Compound & Space group & Theory & Result \\
\hline
EuPS$_{3}$ & No. 14 & DFT-r2SCAN & distance to the next valence band of its spin 0.00 eV; distance to the valence top of the other spin 2.50 eV \\
SnGa$_{2}$ZnBa & No. 44 & DFT-r2SCAN & reflectance (450 nm) 60 %; reflectance (550 nm) 57 %; reflectance (633 nm) 57 %; reflectance (650 nm) 57 % \\